Rh2Si on AlSb(110) by r2SCAN -> interface energy 0.51 J/m²